- Pb6Te3Se2S [Pmm2]: HISS (remark: doubtful: the cell and its end members may not have kept one structure) energy relative to the composition-weighted average of Pb2TeSe and Pb2TeS in their Pmmm forms 2.125 meV/atom